## Ir5CoTi6 [Cmmm]
r2SCAN results
density of states at the Fermi level with spin-orbit coupling: 0.78 per eV per atom
cohesive energy with SOC: 6.22 eV atom⁻¹